First-principles data

We ran PBEsol on rhombohedral In$_2$O$_3$ (+1% (11-20) biaxial strain) and found that its strain normal to the (11-20) plane is -0.943 %.
We ran PBE on AlB$_3$N$_4$ [P3m1, trigonal] (+2% (11-20) biaxial strain) and found that its strain normal to the (11-20) plane is -0.662 %.
When ordered Ga$_{0.5}$Al$_{0.5}$N [P3m1, trigonal] (+1% (11-20) biaxial strain) is calculated with PBEsol, the strain normal to the (11-20) plane is -0.599 %.
When wurtzite InN (+1% (11-20) biaxial strain) is calculated with PBEsol, the strain normal to the (11-20) plane is -0.879 %.
We ran PBEsol on CdSnO$_3$ [R32, rhombohedral] (-0.8% (11-20) biaxial strain) and found that its strain normal to the (11-20) plane is 0.836 %.
When TiWGe [P-62m] (-0.5% biaxial strain in the (11-20) plane) is calculated with r2SCAN, the strain normal to the (11-20) plane is 0.525 %.
We ran r²SCAN+D3(BJ) on ZrBr$_3$ [P6$_3$/mcm, hexagonal] (+1.6% (11-20) biaxial strain) and found that its strain normal to the (11-20) plane is -0.662 %.
When FeBC [P6$_3$mc, hexagonal] (-0.5% (11-20) biaxial strain) is calculated with PBE, the strain normal to the (11-20) plane is 0.124 %.
We ran PBE on alpha-quartz SiO$_2$ [P3$_1$21, trigonal] (+3% (11-20) biaxial strain) and found that its strain normal to the (11-20) plane is 0.003 %.
When ordered Sc$_{0.5}$Ga$_{0.5}$N [P3m1, trigonal] (+1% (11-20) biaxial strain) is calculated with PBE, the strain normal to the (11-20) plane is -0.829 %.
We ran PBEsol on hexagonal CdTe (-2% (11-20) biaxial strain) and found that its strain normal to the (11-20) plane is 2.246 %.
We ran PBEsol on Cr$_2$O$_3$ [R-3c, rhombohedral] (+0.5% (11-20) biaxial strain) and found that its strain normal to the (11-20) plane is -0.533 %.
We ran PBEsol on LaFeNi$_4$ [P-6m2, hexagonal] (+1.2% (11-20) biaxial strain) and found that its strain normal to the (11-20) plane is -1.155 %.
We ran PBEsol on MnNiP [P-62m, hexagonal] (-0.8% (11-20) biaxial strain) and found that its strain normal to the (11-20) plane is 0.769 %.
When NaNbS$_2$ [P6$_3$/mmc, hexagonal] (-3% (11-20) biaxial strain) is calculated with PBEsol, the strain normal to the (11-20) plane is 1.933 %.
When InGa$_3$Al$_2$N$_6$ [P3m1, trigonal] (+2% (11-20) biaxial strain) is calculated with PBEsol, the strain normal to the (11-20) plane is -1.220 %.
When V$_6$BiSb [P-6m2, hexagonal] (+2% (11-20) biaxial strain) is calculated with PBE, the strain normal to the (11-20) plane is -1.422 %.
When CdZnS2 [P3m1] (-3% biaxial strain in the (11-20) plane) is calculated with PBEsol, the strain normal to the (11-20) plane is 3.480 %.
We ran PBE on ordered Sn$_{0.2}$Si$_{0.3}$Ge$_{0.5}$ [R3m, rhombohedral] (-1.5% (11-20) biaxial strain) and found that its strain normal to the (11-20) plane is 0.835 %.
When ordered SnMoS$_{0.5}$Se$_{3.5}$ [P3m1, trigonal] (+1.6% (11-20) biaxial strain) is calculated with rev-vdW-DF2, the strain normal to the (11-20) plane is -0.671 %.
When SnSi4C5 [P3m1] (+0.5% biaxial strain in the (11-20) plane) is calculated with PBE, the strain normal to the (11-20) plane is -0.174 %.
When HfVPtSe6 [P3m1] (-1% biaxial strain in the (11-20) plane) is calculated with PBE+D3(BJ), the strain normal to the (11-20) plane is 0.616 %.
We ran PBEsol on MgCd$_2$S$_2$Se [P3m1, trigonal] (-1.6% (11-20) biaxial strain) and found that its strain normal to the (11-20) plane is 1.661 %.
We ran LDA on YZn$_3$PAs$_2$ [P-6m2, hexagonal] (+1.5% (11-20) biaxial strain) and found that its strain normal to the (11-20) plane is -1.329 %.
When Ti$_3$Mo$_3$Co$_7$ [R3m, rhombohedral] (-1.5% (11-20) biaxial strain) is calculated with r2SCAN, the strain normal to the (11-20) plane is 1.109 %.
We ran r2SCAN on Cs$_2$SnBr$_3$I$_3$ [R3m, rhombohedral] (-2% (11-20) biaxial strain) and found that its strain normal to the (11-20) plane is 1.509 %.
We ran PBE+D3(BJ) on PdTeSe [P3m1, trigonal] (-2% (11-20) biaxial strain) and found that its strain normal to the (11-20) plane is 1.963 %.
We ran PBEsol on hexagonal La2O3 [P-3m1] (-4.5% biaxial strain in the (11-20) plane) and found that its strain normal to the (11-20) plane is 4.893 %.
When TaP [P-6m2, hexagonal] (-2.25% (11-20) biaxial strain) is calculated with r2SCAN, the strain normal to the (11-20) plane is 2.253 %.
When CaCu$_5$ [P6/mmm, hexagonal] (+1% (11-20) biaxial strain) is calculated with PBEsol (remark: doubtful), the strain normal to the (11-20) plane is -1.121 %.
When Nb4CN3 [P-3m1] (-1.6% biaxial strain in the (11-20) plane) is calculated with PBEsol, the strain normal to the (11-20) plane is 1.050 %.
When CoPd [P3m1] (+2% biaxial strain in the (11-20) plane) is calculated with PBE, the strain normal to the (11-20) plane is -1.535 %.